First-principles data

Task: estimate the ωB97X-D3(BJ) result for gaseous SiMe3(O2CH)⁺ (doublet, cation of: (formato)trimethylsilane).
Answer: highest Hirshfeld spin population on one methyl ligand 0.75 and Hirshfeld spin population on the formato ligand 0.03

Task: estimate the ωB97M-V//ωB97X-D3(BJ) result for the gas-phase dissociation iPrNH2 → CH3CHNH2 + CH3 (parent molecule: isopropylamine) (remark: not checked against measurements).
Answer: bond dissociation energy at 0 K 3.48 eV

Q: What does r2SCAN give for a Ga atom (bonded to 4 O; 3.61 Å from the defect) at interstitial H (charge -1; as a hydroxyl; nearest metals Zn at 2.5 Å, Zn at 2.7 Å, Zn at 2.8 Å, Ga at 2.9 Å and Ga at 3.0 Å) in amorphous Ga-Zn-O with Ga:Zn = 1:2 (remark: such values missed their lab check; a learned potential made the glass; it may ionize in a larger cell; metals trap two of the electrons, and in HSE06 such forms are almost never as stable as charge +1)?
A: The quadrupole coupling C_Q of ⁷¹Ga is 31.1 MHz and the field-gradient asymmetry η is 0.73.

Q: What does RPBE//r2SCAN+rVV10 give for the etch step (*Si)Si(OH)3 + H2O2(g) → *Si(OH) + Si(OH)4(g) (H2O2 breaking the last Si-Si back bond; once the site has reacted with 2 H2O) on Si(100)(2×1)-H, one H atop each dimer atom (A = 1.18 nm² per surface cell) (remark: not checked against measurements)?
A: The adsorption energy before reaction (negative if bound) is -0.12 eV, the reaction energy (from the separated reactants to the separated products) is -5.26 eV, the reaction energy (from the separated reactants to the adsorbed products, before desorption) is -5.21 eV and the desorption energy of the gaseous product is -0.05 eV.

Task: estimate the r2SCAN result for hcp Ru (11-22)[1-100] symmetric tilt grain boundary containing H (area per solute atom of 0.95 nm²) (remark: not checked against measurements; the host has moments that may be an artifact).
Answer: free-surface segregation energy from an interstitial site in bulk Ru (negative if bound) (solute at its most stable site on either fracture surface) -1.01 eV

Task: estimate the r2SCAN result for N on O's site in rutile GeO2 (P42/mnm) (charge -1).
Answer: Bader charge of Ge (mean over 3 atoms 1.8 Å from the defect's centre) 2.50 e, Bader charge of O (one atom 2.5 Å from the defect's centre) -1.30 e, Bader charge of O (mean over 8 atoms 2.7 Å from the defect's centre) -1.29 e, Bader charge of O (mean over 2 atoms 2.9 Å from the defect's centre) -1.30 e and Bader charge of O (one atom 3.2 Å from the defect's centre) -1.29 e

Task: estimate the transition-state theory on r2SCAN+rVV10 result for the reaction [C4H12NSi]* + Hf(NMe2)4 → NMe2* + [C4H12NSi]Hf(NMe2)3* (Hf(NMe2)4 = tetrakis(dimethylamido)hafnium) at a full inhibitor layer of bis(dimethylamino)dimethylsilane (bound by SiMe2(NMe2)2 → SiC4H12N* + C2H6N*; 1.3 per nm²) on bare C54-phase TiSi<sub>2</sub>(001) (lateral cell area 1.57 nm², under 10 Pa of gas) (remark: not checked against measurements; from a constrained structure, not a true saddle; other bonds change too; the slab has a lower form; with estimated vibrations).
Answer: log10 of the prefactor of the reaction from the adsorbed state in s⁻¹ (250 °C) 8.1 and log10 of the rate constant of the reaction from the adsorbed state in s⁻¹ (250 °C) -25.9

Q: What does HSE06 on r2SCAN geometries give for an O atom (bonded to 2 In and 1 Zn; 2.71 Å from the defect) at interstitial H (charge -1; as H on metal; nearest metals Zn at 1.7 Å, In at 1.9 Å, Zn at 2.7 Å, Ga at 2.9 Å and Zn at 3.4 Å) in amorphous multicomponent oxide with In, Ga and Zn cations in a mole ratio of 1:1:2 (remark: such values missed their lab check; a learned potential made the glass; usually not the lowest form at this charge; includes a lasting rearrangement of the glass)?
A: The quadrupole coupling C_Q of ¹⁷O is 5.28 MHz.

Q: What does r2SCAN give for an O atom (bonded to 2 In and 1 Zn; 2.85 Å from the defect) at an O vacancy holding one H (charge +1; as H on metal; the missing O was bonded to 3 In and 1 Zn; nearest metals Zn at 1.8 Å, In at 2.2 Å, In at 2.4 Å, In at 2.6 Å and In at 3.2 Å) in amorphous In-Ga-Zn oxide (In:Ga:Zn = 2:1:2) (remark: such values missed their lab check; a learned potential made the glass)?
A: The quadrupole coupling C_Q of ¹⁷O is -2.97 MHz and the field-gradient asymmetry η is 0.32.

Task: estimate the RPBE//r2SCAN+rVV10 result for (tert-butyl)(dimethylamino)dimethylsilane adsorbed on TiN (100), bare (slab cell with a surface area of 1.16 nm²) (remark: not checked against measurements).
Answer: molecular adsorption energy (negative if bound) 0.81 eV

Task: estimate the PBE0-D3(BJ) result for the gas-phase reaction SiMe3(Me-amd) → SiMe3 + Me-amd (Me-amd: N,N'-dimethylacetamidinato).
Answer: shortest Si-N distance to the leaving ligand in the reactant 1.779 Å, longest Si-N distance to the leaving ligand in the reactant 2.770 Å, total Wiberg-Mayer bond order to the leaving ligand 0.81, relaxed force constant of the bond that breaks 331 N/m, Bader charge on the leaving ligand in the reactant -0.80 e and electronic dissociation energy to unrelaxed fragments 422 kJ/mol

Q: What does r2SCAN+rVV10 give for a Ge2O≡Si• center near the interface of HfO<sub>2</sub>/SiO<sub>2</sub> with Si<sub>0.75</sub>Ge<sub>0.25</sub>(001) coherently strained to Si (0.4 Å into the Si0.75Ge0.25 from interface 4, the lower (001) face of Si0.75Ge0.25 against SiO2, total charge 0, reaction: among the atoms of Si• + H2S, a step that breaks Hf-S and forms Si-S and Hf-H) (remark: one path at one site in one model; not checked against measurements)?
A: The reaction energy (final less initial state) is 0.45 eV.

Q: What does r2SCAN give for heavily doped Si (Fd-3m) with Bi substituting for 0.463% of the host atoms (2.3×10²⁰ cm⁻³) (host at its undoped r2SCAN lattice constants, with an ordered array of neutral impurities) (remark: not checked against measurements)?
A: The calculated change in the band gap from the dopants' lattice strain alone is 0.005 eV.

Task: estimate the HSE06 ΔSCF on r2SCAN+rVV10 geometries result for a Cl atom (in Cl2HMoO2; bonded to Mo; accepting an H bond from O; one of 2 alike) of reacted MoO2Cl2 (split into Cl2MoO (on Ge and H) and O (on Ge and Si)) on OH/H-terminated Si<sub>0.5</sub>Ge<sub>0.5</sub>(100) (OH on Si and H on Ge of each dimer, alternating sides along the row) (areal coverage of 0.82 per square nanometer) (remark: its lab check passed, but had no case like this; one random arrangement of the alloy; other products may be lower).
Answer: core-level Cl 2p3/2 binding energy (from the vacuum level of the adsorbate-free surface, calibrated to one measured line) 202.43 eV

Task: estimate the CCSD(T)//ωB97X-D3(BJ) result for the vapor-phase elimination of atomic H from PH<sub>2</sub>(NCO) to give PH(NCO) (remark: not checked against measurements).
Answer: bond dissociation energy at 0 K 3.24 eV

Task: estimate the r2SCAN+rVV10 result for lone lead atom on a free-standing one-layer 1H-MoSe<sub>2</sub> membrane with one missing Se atom in the top face (adsorbed from above, 80-atom sheet supercell).
Answer: highest filled level relative to the vacuum (on the atom's side) -5.17 eV and lowest empty level relative to the vacuum (on the atom's side) -4.52 eV

Q: What does LAK on r2SCAN geometries give for an In atom (bonded to 6 O; 3.21 Å from the defect) at an O vacancy (charge 0; the missing O was bonded to 1 In and 2 Ga; nearest metals Ga at 1.6 Å, Ga at 1.9 Å, In at 2.0 Å, Ga at 3.2 Å and In at 3.2 Å) in amorphous In-Ga oxide (In:Ga = 3:1) (remark: such values missed their lab check, which had only other elements; a learned potential made the glass)?
A: The quadrupole coupling C_Q of ¹¹⁵In is -264 MHz.

Task: estimate the r2SCAN result for a Ga atom (bonded to 4 O; 3.73 Å from the defect) at interstitial H (charge -1; as a hydroxyl; nearest metals Ga at 2.5 Å, Zn at 2.5 Å, In at 2.7 Å, Zn at 3.0 Å and In at 3.1 Å) in InGaZnO<sub>4</sub> (amorphous, low density, 5.24 g/cm³) (remark: such values missed their lab check; a learned potential made the glass; it may ionize in a larger cell; metals trap two of the electrons, and in HSE06 such forms are almost never as stable as charge +1; includes a lasting rearrangement of the glass).
Answer: quadrupole coupling C_Q of ⁷¹Ga 14.6 MHz and field-gradient asymmetry η 0.27

Task: estimate the r2SCAN result for slip by 1/2[1-10] on (110) in CoSi2 (Fm-3m) (between atomic planes 1.88 Å apart) (remark: not checked against measurements).
Answer: unstable stacking fault energy (relaxed only along the normal) 1865 mJ/m², fraction of the slip at the energy's maximum (relaxed only along the normal) 0.5 and greatest restoring stress (relaxed only along the normal) 15.43 GPa

Task: estimate the PBEsol on HSE06 geometries result for lanthanum incorporated on the zirconium sublattice (La<sub>Zr</sub>) in monoclinic ZrO<sub>2</sub> (charge 0, spin 1/2, about C1 symmetry, nucleus: Zr with 7 O at 2.03 to 2.33 Å, 3.93 Å from the atom with the most spin) (remark: a lower, rearranged state exists; the isotropic part lacks core polarization).
Answer: axial ⁹¹Zr hyperfine coupling b (A∥ = a + 2b) -4.06 MHz

Task: estimate the PBEsol result for B-steps, running along a close-packed direction with triangular microfacets, on the (111) surface of Ni1 Si2 (fluorite structure, unreconstructed, terrace ending in a whole Si-Ni-Si layer, one layer high, from the vicinal (553) surface with terraces 14.3 Å wide, third lowest-energy edge termination in PBEsol at midway chemical potentials, whose least coordinated atom is Si with 4 neighbours, with 1 more Si atom per period than the crystal and its terraces would have, mean over the Ni atoms with 7 neighbours within 2.80 Å).
Answer: outward displacement from the bulk site (normal to the vicinal surface) -0.02 Å, mean change in its bond lengths from the bulk -0.6 % and centre of its occupied d states (relative to the Fermi level) -3.23 eV

Task: estimate the dielectric-dependent range-separated hybrid r2SCAN result for a vacancy of W in free-standing monolayer WS2 (2H) under 2% biaxial compression (remark: such values missed their lab check).
Answer: transition level above valence band (-1/-2) 2.70 eV, transition level below conduction band (-1/-2) 0.42 eV and transition level relative to the vacuum level (-1/-2) -3.66 eV

Q: What does PBEsol give for a 4-atom Sn cluster on Mo(110) (lowest form found, unreacted with the surface) (remark: the same calculation in r2SCAN+rVV10 missed its lab check; the program warned about an electronic state)?
A: The binding energy per atom against free atoms (positive if bound) is 4.86 eV.

Task: estimate the LAK on r2SCAN geometries result for an In atom (bonded to 5 O; to 6 O without the defect; 2.71 Å from the defect) at an O vacancy holding two H (charge +2; as one H on metal and a hydroxyl; the missing O was bonded to 4 In and 1 Zn; nearest metals Zn at 2.0 Å, In at 2.3 Å, In at 2.6 Å, In at 2.7 Å and In at 2.8 Å) in amorphous In-Zn-O with In:Zn = 5:1 (remark: such values missed their lab check, which had only other elements; a learned potential made the glass; the sign means little, as η is near 1).
Answer: quadrupole coupling C_Q of ¹¹⁵In -143 MHz